With scalar-relativistic r2SCAN, we obtain for an isolated pair of neutral Mg and Re atoms (lowest electronic state found, spin-unrestricted) a total spin squared ⟨S²⟩ at an interatomic distance of 0.6 Å of 3.76, a total spin squared ⟨S²⟩ at an interatomic distance of 0.7 Å of 3.76, a total spin squared ⟨S²⟩ at an interatomic distance of 0.8 Å of 3.76, a total spin squared ⟨S²⟩ at an interatomic distance of 0.9 Å of 3.76, a total spin squared ⟨S²⟩ at an interatomic distance of 1 Å of 0.81 and a total spin squared ⟨S²⟩ at an interatomic distance of 1.1 Å of 0.78.

With HSE06 ΔSCF on r2SCAN geometries, we obtain for a Ga atom (neighbours O at 1.83, 1.84 and 1.89 Å; H at 1.59 Å; nearest metal Zn at 3.09 Å; 1.59 Å from the defect) at an O vacancy holding one H (charge -1; as H on metal; the missing O was bonded to 2 In, 1 Ga and 1 Zn; nearest metals Zn at 1.8 Å, Ga at 1.9 Å, In at 2.0 Å, In at 2.6 Å and In at 3.8 Å) in InGaZnO4 in a low-density amorphous state at 5.24 g/cm³ (remark: not checked against measurements; a learned potential made the glass; it may ionize in a larger cell; metals trap two of the electrons, and in HSE06 such forms are almost never as stable as charge +1; without the cell's charged background, about 0.2 eV higher per unit of positive charge) a Ga 2p core-level shift (CLS) from the mean Ga binding energy in the pristine film of -0.26 eV.

With ωB97M-V/SMD//B3LYP-D4, we obtain for the Si-N cleavage reaction in silicon nitride wet etching by aqueous HF2⁻ (model cluster Si(NHSiH3)2(OH)-NHSiH3) (3 additional explicit water molecules, 1 M etchant, associative pathway, not the lowest path found) (remark: this method missed its lab check; ωB97M-V's Si-N barriers are far below those from measured etch rates) an activation free energy at 25 °C (largest rise from the reactants or any earlier minimum) of 64.2 kJ/mol.

With HISS, we obtain for a Sb-on-Al substitution (Sb_{Al}) in alpha-aluminium oxide in R-3c (N↑ − N↓ equivalent to 1 μB at q = +1 and 0 μB at q = 0) (remark: one charge is never the lowest (negative U); such values missed their lab check) a vertical luminescence energy for conduction-band electron capture, initial defect charge +1 of 2.96 eV, a vertical electron photoionization energy of the defect in charge state 0 of 6.24 eV, a vertical transition energy for radiative hole capture, initial charge state 0 of 3.20 eV and a vertical photoionization energy for hole emission from charge state +1 of 6.48 eV.

With DD-PBE0 + transition-state theory with r2SCAN prefactors, we obtain for an interstitially incorporated H2 molecule in amorphous indium-gallium oxide (In:Ga molar ratio of 2:1) (mean across sites adjacent to voids) (remark: a learned potential made the glass; not checked against measurements) a log10 rate of the lowest-barrier H2 diffusion hop, in s⁻¹, charge state 0, T = 100 °C of -4.1, a log10 rate of the lowest-barrier H2 diffusion hop, in s⁻¹, charge state 0, T = 250 °C of 0.6 and a log10 rate of the lowest-barrier H2 diffusion hop, in s⁻¹, charge state 0, T = 400 °C of 3.2.

With HSE06 on r2SCAN+rVV10 geometries, we obtain for TiO2 (anatase, 16 f.u.) with 1 of the Ti sites occupied by Ba and 1 of the O sites vacant (space group P1, fully optimized lattice, most stable atomic arrangement found) (remark: not checked against measurements; the anatase cell is partly reconstructed) a theoretical VBM–CBM gap of 3.75 eV.

With PBE0-D3(BJ)//ωB97X-D3(BJ), we obtain for the reactant-complex minimum on the gas-phase potential energy surface for SiCl3(CH2CH2CH3) + Si(O)(OSiH3)3 → SiCl3(CHCH2CH3) + Si(OH)(OSiH3)3 (doublet; second reactant: a molecular model of a non-bridging oxygen, which is an Si-O radical; surface modeled: silica) (remark: not checked against measurements) a relative enthalpy at 298 K (vs. separated reactants) of -26.2 kJ/mol.

With optB88-vdW//rev-vdW-DF2, we obtain for SiI3CH3* on Si-terminated HfSi(210) (cell axes b < c < a) (remark: the same calculation in rev-vdW-DF2 missed its lab check on binding energies; an adsorbate has partly split; some starts fell apart, so it may be short-lived) a Gibbs adsorption energy within the harmonic approximation at 200 °C and 10 Pa of -1.10 eV, a Gibbs adsorption energy within the harmonic approximation at 300 °C and 10 Pa of -0.84 eV and a Gibbs adsorption energy within the harmonic approximation at 400 °C and 10 Pa of -0.58 eV.

Calculations on the decomposition of surface-bound Ir(CH2CHCH2)2 to surface-bound Ir(CH2CHCH2)(CH2CHCH) and hydrogen adatom on Ir(111) with r2SCAN+rVV10//rev-vdW-DF2 (remark: the same calculation in rev-vdW-DF2 missed its lab check; the barrier may be far too high, as the path may not begin at the reactant's lowest pose) yield an energy barrier for the surface reaction from the adsorbed initial state of 0.65 eV.

With harmonic transition-state theory on rev-vdW-DF2, we obtain for the reaction cyclo[C(CH)CCHCHCH]* → cyclo[C(CH)CCCHCH]* + H* on Si-terminated PtSi(011) (axes b < a < c) (remark: this method missed its lab check on barriers) a log10(k1/s⁻¹), forward step, T = 200 °C of -7.6, a log10(k1/s⁻¹), forward step, T = 300 °C of -4.1, a log10(k1/s⁻¹), forward step, T = 400 °C of -1.6 and a common logarithm of the rate constant of the back reaction in s⁻¹ per site, at 300 °C and unit coverages of -0.2.

With PBEsol with a finer k-mesh on r2SCAN+rVV10 geometries, we obtain for a shorted metal-ferroelectric-metal structure of Pca2_1 Hf0.5Zr0.5O2(001) with Mo(110) as top and bottom electrodes (8 cation planes thick, ordered alloy, bcc Mo strained to fit the film, abrupt single-domain model, polarization counted from cubic fluorite, with 1 O added for each outermost cation at its top interface, polarized toward the top interface) (remark: not checked against measurements; includes any change in the interface's reconstruction) a ΔE vs. stoichiometric interface (ref. O2, 0 K, no correction) of -4.05 eV per O added.

Calculations on the gas-phase dissociative electron attachment e⁻ + Hf(SiMe3)Cl3 → Hf(SiMe3)Cl2⁻ + Cl with r2SCAN-D4//ωB97X-D3(BJ) (remark: not checked against measurements; a ground state's spin is unsure) yield a minimum energy thermochemically required for the reaction at 0 K of 4.36 eV.

Calculations on an O vacancy–F complex near the amorphous Al2O3/bixbyite In2O3(001) interface (distance to interface 1: 0.0 Å, bixbyite In2O3 side) with HSE06 (remark: one site in one model; not checked against measurements) yield an energy released on binding a free F atom, with the defect in charge state +1 both before and after of 6.79 eV, a F binding energy Eb (vs. free atom, EF at the bixbyite In2O3 VBM, positive = bound) of 4.14 eV, an Eb vs. free F atom (EF = Ev + Eg/2 in bixbyite In2O3, > 0 if bound) of 5.45 eV and an energy released on binding a free F atom with the Fermi level at the bottom of the conduction band of bixbyite In2O3 of 6.14 eV.

With r2SCAN, we obtain for a Zn atom (bonded to 5 O; 3.95 Å from the defect) at an O vacancy (charge 0; the missing O was bonded to 2 In, 1 Ga and 1 Zn; nearest metals In at 1.4 Å, Ga at 1.6 Å, In at 2.5 Å, Zn at 2.6 Å and Ga at 3.7 Å) in amorphous In-Ga-Zn oxide (In:Ga:Zn = 1:3:2) (remark: not checked against measurements; a learned potential made the glass; with the core hole its sign may differ) an initial-state contribution to the Zn 1s binding energy shift from the average over Zn atoms in the defect-free film of -0.64 eV and an initial-state ΔBE(Zn 1s) vs. the same atom without the defect of 0.05 eV.

With RPBE//rev-vdW-DF2, we obtain for NO* → N* + O* on Cu(111) (remark: not checked against measurements) a ΔE_rxn (species adsorbed separately) of 0.19 eV.

With r2SCAN+rVV10, we obtain for Zn-Zr co-doped wurtzite GaN with 12.5% Zn and 12.5% Zr on the cation sites (zero stress, one Ga36Zn6Zr6N48 special quasirandom structure (SQS)) a V per cation of 23.75 Å³, an axial ratio c/a of 1.600 and an average internal parameter u of 0.3821.